## Pb6SSeTe4 [Cm]
hybrid DFT (HSE06) results
enthalpy of formation: -0.49 eV per atom